At the DFT (PBEsol) level, L12 Pd₃Pt shows a mixing energy relative to Pd and Pt in the Fm-3m structure of -18.71 meV/atom. At the DFT (PBE) level, L10 PdPt in P4/mmm shows a mixing energy relative to Pd and Pt in the Fm-3m structure of -29.91 meV/atom.